First-principles data

## trigonal Ge3Ga3Sb3SeS2 in P31m, No. 157, -1% uniaxial strain along [11-20]
rVV10 results
strain energy E_s: 0.531 meV per atom
uniaxial stress (tension positive): -0.629 GPa